Calculated properties

silylated a-SiO₂ (OSiMe3: 2.1 nm⁻², OH: 2.1 nm⁻²), etch step (*O)3Si(OH) + HF(g) + NH3(g) → (*O)2SiF(OH) + *OH + NH3(g) (HF breaking the Si-O back bond, with NH3 as the proton's relay), at the Si that starts bonded to O at 1.60, O at 1.61, O at 1.62 and O at 1.65 Å, whose 1.61 Å bond breaks, 1.45 nm² cell | HSE06-D3(BJ)//r²SCAN+rVV10 with a CCSD(T) cluster correction (remark: not checked against measurements; a better way to the gas may need less; one patch of a glass that a learned potential made; one site of one small amorphous model) | desorption energy of the gas-phase product 0.53 eV